Computed values

Formula & Symmetry & Case & Method & Remark & Result & experiment \\
\hline
gaseous SiH3(NsBu2) & - & name: (di-sec-butylamino)silane (DSBAS) & ωB97M-V without VV10//ωB97X-D3(BJ) & not checked against measurements & rotationally averaged electronic polarisability in the static limit 19.9 Å^3 & - \\
bare C54-TiSi2(001) & - & surface Si atom (bonded to Si and 4 Ti, and to Al of the adsorbate; 0.2 Å below the adsorbate-free surface's top heavy atom) beside reacted AlCl3 (inserted into a surface bond), coverage 0.64 per nm² & PBEsol ΔSCF on r2SCAN+rVV10 geometries & its lab check passed, but had no case like this; the thin slab distorts; the surface is metastable, as it has a lower form; other products may be lower & binding energy Eb of the silicon 2p3/2 level with respect to the Fermi energy after calibration to one experimental line 99.18 eV; Si 2p3/2 relative binding energy (substrate line set to zero) 0.02 eV & - \\
non-crystalline HfO2 with 6.7 F atoms per square nanometre & - & reaction Hf(OCH3)2* + F* + CH3OH(g) → Hf(OCH3)3* + HF(g) at a top Hf atom (originally bonded to 5 F and 1 O), A = 1.19 nm² per surface cell & ωB97M-V//r2SCAN+rVV10 & not checked against measurements; one patch of a glass that a learned potential made; the surface is metastable, as it has a lower form & reaction energy of the ligand's uptake 0.34 eV & - \\
iridium (Ir) & Fm-3m & vacancy-mediated migration of Al, on the Ir sublattice, in a pair with one Ir vacancy & RPBE on r2SCAN geometries & the same calculation in r2SCAN missed its lab check on differences between solutes & activation energy for diffusion including vacancy formation, thermal equilibrium vacancies 3.76 eV; activation energy of diffusion at a fixed vacancy concentration 2.27 eV & - \\
the gas-phase dissociation InCl2(Me-amd) → InCl(Me-amd) + Cl & - & Me-amd: N,N'-dimethylacetamidinato & B2GP-PLYP-D3(BJ)//ωB97X-D3(BJ) & not checked against measurements & bond dissociation energy (BDE) at 0 K 4.02 eV & - \\
rutile titania & - & Cr in an interstitial position & r2SCAN with HSE06 band edges & a lower state may be missing; a further charge may be stable & highest stable defect charge state 6 e; lowest stable charge state 1 e & - \\
HF-promoted cleavage of the Si–F bond by H2O in aqueous Si(OSiH3)3–F (a model cluster for fluorinated SiO2) & - & extra explicit waters: 3, etchant: 1 M, mechanism: associative & ωB97M-V/C-PCM//B3LYP-D4 & this method missed its lab check; the change with temperature is unreliable & log10 of the Eyring rate constant per bond (s⁻¹) at 80 °C and 1 M etchant -3.0 & - \\
Ar + Mn system (two neutral atoms in free space) & - & lowest of the calculated electronic states & scalar-relativistic r2SCAN & - & highest occupied molecular orbital energy at a separation of 3 Å -4.22 eV; highest occupied molecular orbital energy at a separation of 3.25 Å -4.35 eV; highest occupied molecular orbital energy at a separation of 3.5 Å -4.44 eV & - \\
acetone adsorbed on amorphous SiO2 with 4.1 F per nm² & - & 0.69 intact molecules per nm² & r2SCAN+rVV10 & one small patch, and a learned potential made the glass; the surface is metastable, as it has a lower form; at best metastable, as a reacted form is lower in r2SCAN+rVV10 & net Bader charge of the adsorbate 0.01 e; adsorption-induced vacuum level shift -0.32 eV & - \\
tantalum monocarbide (TaC) & Fm-3m & Pt dopant on a Ta site & DFT-r2SCAN & not checked against measurements & dissolution energy of Pt with elemental bulk Pt and Ta as reference states 5.38 eV & - \\
β-silicon nitride & - & Sc dopant on a Si site, q = -1, defect density 1×10²⁰ cm⁻³, RTA at 300 K, without phonon-carrier scattering & HSE06 (partly with r2SCAN force constants) + T-matrix and Boltzmann transport & the same calculation in r2SCAN missed its lab check on dopants that give free carriers; the defect's scattering is probably a little low; this method makes the pure crystal's conductivity far too high & frequency up to which the spectral thermal conductivity integrates to 50% of κ_lat 2.7 THz; MFP at the 50% point of the phonon thermal conductivity accumulation function 350 nm & - \\
zincblende GeSi & F-43m & B dopant on a Si site, ordered cell, defect charge -1, defect density 1e20 cm⁻³, scattering by free carriers not included & HSE06 (partly with r2SCAN force constants) + T-matrix and Boltzmann transport & the same calculation in r2SCAN missed its lab check on dopants that give free carriers; the real, disordered material conducts heat much less well & average phonon-defect scattering rate at 0.5 THz 0.0010 ns⁻¹; average phonon-defect scattering rate at 1 THz 0.019 ns⁻¹; average phonon-defect scattering rate at 1.5 THz 0.12 ns⁻¹; average phonon-defect scattering rate at 2 THz 0.58 ns⁻¹; average phonon-defect scattering rate at 3 THz 13 ns⁻¹; average phonon-defect scattering rate at 4 THz 42 ns⁻¹ & - \\
layered hexagonal (held flat) AlN with Mg on 25% of the cation sites and Ta on 12.5% of the cation sites & - & clamped to the wurtzite phase's (0001) plane at -1% biaxial strain, one quasi-random Al30Mg12Ta6N48 cell & HSE06 on r2SCAN+rVV10 geometries & this method missed its lab check & calculated band gap (counting any defect levels) 1.60 eV & - \\
reduced-density amorphous InGaZnO4 (ρ = 4.75 g cm⁻³) & - & Ga atom (bonded to 5 O; to 4 O without the defect; 3.69 Å from the defect) at an O vacancy holding one H (charge -1; as H on metal; the missing O was bonded to 2 In and 1 Ga; nearest metals Ga at 1.9 Å, In at 2.0 Å, In at 2.2 Å, Zn at 3.3 Å and Zn at 3.4 Å) & HSE06 on r2SCAN geometries & such values missed their lab check; a learned potential made the glass; the structure isn't a minimum in HSE06; metals trap two of the electrons, and in HSE06 such forms are almost never as stable as charge +1 & ⁷¹Ga QCC (C_Q) 9.2 MHz & - \\
amorphous hydrogenated silicon carbide (a-SiC:H) containing 42 at.% hydrogen (Si40C44H60 model) & - & one NO molecule, most stable location in one simulation box, center-to-nearest-atom distance in undisturbed glass: 2.91 Å, shortest contact: O···H 2.60 Å & rev-vdW-DF2 on r2SCAN+rVV10 geometries & not checked against measurements; the glass is a bond-switching model; the search can miss sites where the gas takes an electron or reacts & incorporation energy relative to the isolated gas species (negative if bound) -0.38 eV & - \\
bond scission of adsorbed SiHCl that gives SiCl* and H* on ruthenium (0001) & - & - & RPBE//rev-vdW-DF2 & not checked against measurements & ΔrE for separately adsorbed species -0.31 eV & - \\
amorphous Al2O3 with a surface OH density of 7.2 nm⁻² & - & C atom (bonded to 4 C) of intact adsorbed tBuCOOH, at a coverage of 0.90/nm² & r2SCAN ΔSCF on r2SCAN+rVV10 geometries & not checked against measurements; one small patch, and a learned potential made the glass; the surface is metastable, as it has a lower form & core-level C 1s binding-energy shift (relative to C bonded to 4 C in gaseous tBuCOOH) 0.00 eV; initial-state part of the C 1s shift (relative to C bonded to 4 C in gaseous tBuCOOH) 0.72 eV; final-state (screening) part of the C 1s shift (relative to C bonded to 4 C in gaseous tBuCOOH) -0.72 eV & - \\
Si(111) capped by a monolayer of F, one on each topmost Si & - & etch step F2(g) → F (on a further Si) + F (on its neighbour Si and a further Si), with the surface's Si-Si parted (the first reaction of F2 near the Si-Si back bond of (*Si)2SiF2; once the site has reacted with 1 F2), A = 1.15 nm² per surface cell & RPBE//r2SCAN+rVV10 & not checked against measurements; an adsorbed atom starts beneath the surface & initial-state adsorption energy E_ads (negative values indicate binding) 0.09 eV; product energy with respect to the separated reactants -4.53 eV & - \\
N on O's site with added F near the interface of amorphous Al2O3 on amorphous InGaZnO4 & - & 2.5 Å into the amorphous InGaZnO4 from interface 1 & HISS & one site in one model; not checked against measurements & energy required to remove the F atom to a free neutral atom at fixed defect charge 0 3.15 eV & - \\
H-terminated Ge(100)-(2×1), one H per surface dimer atom & - & reaction Ge-H* + SnCl4 → Ge-Cl* + SnHCl3, slab cell with a surface area of 1.28 nm² & r2SCAN+rVV10 & this method missed its lab check on barriers & Ea from the adsorbed state 0.88 eV; TS energy relative to separated reactants 0.43 eV & - \\
second intermediate in the aqueous cleavage of the Y-O bond of Y(OH)2(H2O)-OSi(OH)3 (a cluster model of a silicate of Y) by HF & - & 3 further explicit waters, etchant at 1 mol/L, a path on which the metal first binds the new group; at this point: with the bond whole and a new group other than water on the metal & B3LYP-D4/C-PCM & - & internuclear distance of the scissile Y–O bond to the leaving group 2.416 Å; d(Y–F) of the new bond 2.100 Å; ∠(new ligand–central atom–leaving group) 167 deg & - \\
bare wurtzite ZnO(10-10) & - & ordered monolayer of the phosphonic acid C4H11O3P (R-PO(OH)2 → RPO3H* + H*, R = butyl, H* on a surface anion) & BEEF-vdW on rev-vdW-DF2 geometries & this kind of calculation missed its lab check; at one density or more, a proton has passed between the heads, so the equation gives their average form; at one density or more, protons moved, so the layer isn't quite the equation's product & packing density with the lowest energy per molecule among 2.39, 2.98 and 3.98 2.98 molecules/nm² & - \\
uncovered (111) face of rhodium & - & surface Rh atom (bonded to 9 Rh, and to Hf of the adsorbate; level with the adsorbate-free surface's top heavy atom) beside the adsorbed product of the step Hf(NMe2)4 → Hf(NMe2)3* + NMe2*, at a coverage of 1.01/nm² & RPBE ΔSCF on r2SCAN+rVV10 geometries & its lab check passed, but had no case like this; the product may have lower forms & binding energy Eb of the rhodium 3d5/2 level with respect to the Fermi energy after calibration to one experimental line 306.92 eV; Rh 3d5/2 relative binding energy (substrate line set to zero) -0.30 eV & - \\
gaseous AlMeBr & - & name: bromo(methyl)aluminium & r2SCAN-D4//ωB97X-D3(BJ) & - & adiabatic ionization energy (AIE) 6.96 eV & - \\
Si–H bond-breaking reaction of SiGe with HF in aqueous media (cluster model: Si(GeH3)2F–H) & - & extra explicit waters: 3, etchant: 1 M, mechanism: associative & r2SCAN-D4/SMD//B3LYP-D4 & this method missed its lab check; the change with temperature is unreliable & log10 of the Eyring rate constant per bond (s⁻¹) at 80 °C and 1 M etchant 4.7 & - \\
P63mc GaN containing 1.2×10²¹ cm⁻³ of S_N substitutional defects (2.78% of N sites) & - & periodic dopants in the neutral charge state, lattice vectors of the r2SCAN-relaxed undoped host, spin-orbit effects omitted & DFT-r2SCAN & not checked against measurements & band velocity renormalization v/v_undoped at the Fermi surface (corrected for Brillouin-zone folding) 0.99; Fermi-surface spectral weight of the unfolded band 96 %; site-projected band weight on S (Fermi surface) 0.8 %; projected weight of the undoped band on the atom to be replaced, at the Fermi surface 1.8 % & - \\
CH3CCH adsorbed on Mo(110) & - & - & r2SCAN+rVV10//rev-vdW-DF2 & the same calculation in rev-vdW-DF2 missed its lab check & adsorption energy E_ads (negative = bound) -4.36 eV; energy of formation from CH4(g) and H2(g) 0.95 eV & - \\
interstitial H in amorphous In2O3 & - & 180-atom sample no. 5 & DFT-r2SCAN & a learned potential made the glass; the activation energy is too high, to judge by measurements & macroscopic migration barrier, highest saddle on the easiest long-range path minus deepest-site energy, q = +1 1.32 eV & - \\
vanadium disilicide (VSi2) & P6222 & (20-21) face, outer planes as cut: VSi2/V/Si2/Si at depths of 0.0/0.6/0.7/1.2 Å & r2SCAN+rVV10//rev-vdW-DF2 & not checked against measurements & work function 4.55 eV & VSi2 (P6222): work function 3.2 eV (298 K) \\
gaseous ZrHF & - & name: fluorohydridozirconium & ωB97M-V//ωB97X-D3(BJ) & - & multiplicity of the electronic ground state 3 & - \\
wurtzite GaN & P63mc & Na on Ga's site, charge -2, no free-carrier scattering, 1e20 defects/cm³ & r2SCAN + T-matrix and Boltzmann transport & this method missed its lab check on dopants that give free carriers; the defect's scattering is probably a little low & average rate of phonon scattering by defects at 1 THz from bond-stiffness changes alone 0.12 ns⁻¹; average rate of phonon scattering by defects at 1.5 THz from bond-stiffness changes alone 0.65 ns⁻¹; average rate of phonon scattering by defects at 2 THz from bond-stiffness changes alone 2.4 ns⁻¹; average rate of phonon scattering by defects at 3 THz from bond-stiffness changes alone 48 ns⁻¹; average rate of phonon scattering by defects at 4 THz from bond-stiffness changes alone 88 ns⁻¹; average rate of phonon scattering by defects at 6 THz from bond-stiffness changes alone 60 ns⁻¹ & - \\
fluorinated monoclinic ZrO2(001), with 7.5 bridging F per nm² & - & recoil ejection of F from the surface, kick along the outward normal to the F atom, which has 2 F-Zr bonds to the surface and is outermost, 1.07 nm² cell at 0 K, one trajectory after a recoil of 8.43 eV & r2SCAN molecular dynamics & the fragment may still share charge with the slab where its flight was stopped & normal kinetic energy of the F atom at 56.61 fs 2.09 eV & - \\